First-principles data

PBEsol gives hexagonal SnAu (P-6m2) (on the lattice of AuAl) (remark: doubtful) a mean Fermi speed of 9.746 10⁵ m/s.
r²SCAN predicts that tetragonal YLa2Mg (I-4m2) has a mean Fermi speed of 2.535 10⁵ m/s, a free-carrier plasma energy averaged over all directions of 2.844 eV, a Drude ħω_p (ab-plane component) of 2.865 eV, an ω_p ∥ c of 2.802 eV, a direction-averaged ρλ of 18.82 10⁻¹⁶ Ω m² and an in-plane ρ_0 × λ (⊥ c) of 18.35 10⁻¹⁶ Ω m².
r²SCAN gives cubic ZnAu3 (Pm-3m) (remark: doubtful) a mean Fermi speed of 11.40 10⁵ m/s.
LDA gives 1T-palladium diselenide (at 5 GPa) (remark: doubtful) a mean Fermi speed of 6.020 10⁵ m/s.
vdW-DF-C09 predicts that cubic Ga2PtRu (Fm-3m) (remark: doubtful) has a mean Fermi speed of 4.283 10⁵ m/s.
rSCAN gives 4H-Au (P63/mmc) (started as P63/mmc) (remark: doubtful) a mean Fermi speed of 14.11 10⁵ m/s and an energy relative to the face-centred cubic (fcc) structure of 1.83 meV per atom.
HISS+SOC gives rhombohedral AuCa2B (R3m) (on the lattice of Ca2IrB) (remark: doubtful) a mean Fermi speed of 5.317 10⁵ m/s.
rSCAN gives cubic ordered Hf0.5Ti0.5Ru (Fm-3m) (+1.2% biaxial strain in the (001) plane) (remark: doubtful) a mean Fermi speed of 4.942 10⁵ m/s.
TPSS predicts that tetragonal ordered Ta0.5Nb0.5Ni (P4/mmm) (remark: doubtful) has a mean Fermi speed of 4.267 10⁵ m/s.
SG4 predicts that omega-titanium (+2.4% uniaxial strain along [1-100]) has a mean Fermi speed of 2.099 10⁵ m/s, an energy relative to the unstrained structure of 4.134 meV per atom and a uniaxial normal stress (compression negative) of 3.864 GPa.
r²SCAN gives tetragonal LiAu3 (P4/mmm) (on the lattice of Au3Zn) (remark: doubtful) a mean Fermi speed of 9.583 10⁵ m/s.
SCAN predicts that cubic BiSnAu (F-43m) has a mean Fermi speed of 7.446 10⁵ m/s.
HSE06 predicts that rhombohedral GaPtNiLa (R3m) (remark: doubtful) has a mean Fermi speed of 5.719 10⁵ m/s.
r2SCAN+SOC gives tetragonal Zr2Sc (I4/mmm) (remark: doubtful) a mean Fermi speed of 2.417 10⁵ m/s.
PBEsol gives cubic YGe3 (Pm-3m) (remark: doubtful) a mean Fermi speed of 7.385 10⁵ m/s.
rMS-RPBEl gives rhombohedral Sn2Cu (R-3m) (on the lattice of AuSn2) (remark: doubtful) a mean Fermi speed of 9.283 10⁵ m/s.
HISS predicts that hexagonal SnRh (P63/mmc) (remark: doubtful) has a mean Fermi speed of 9.861 10⁵ m/s.
vdW-DF3-opt1 predicts that orthorhombic PdAu (Pmmn) (remark: doubtful) has a mean Fermi speed of 3.221 10⁵ m/s.
r²SCAN predicts that cubic Ag3Pt (Pm-3m) (at 2 GPa) has a mean Fermi speed of 9.442 10⁵ m/s.
PBEsol gives CoPd3 (P4/mmm) (remark: doubtful) a mean Fermi speed of 3.548 10⁵ m/s.
PBEsol gives tetragonal ordered AlSb0.5As0.5 (P4/mmm) (-1.2% uniaxial strain along [110]) (remark: doubtful) a mean Fermi speed of 6.268 10⁵ m/s.
WC predicts that tetragonal InBi (indium monobismuthide) (P4/nmm) (+1.6% biaxial strain in the (001) plane) has a mean Fermi speed of 6.714 10⁵ m/s.
PBEsol predicts that WCu2Ni (Pmmm) (remark: doubtful) has a mean Fermi speed of 3.518 10⁵ m/s.
HSE06 gives orthorhombic ordered YIn0.5Ga0.5 (Amm2) (remark: doubtful) a mean Fermi speed of 3.284 10⁵ m/s.